DFT results

Rb₄AlIn₂GaAs₄O₂ in P1 was studied in HSE, where its energy relative to the composition-weighted average of Rb₂InGaAs₂O and Rb₂AlInAs₂O in their Cm forms equals 0.633 meV/atom.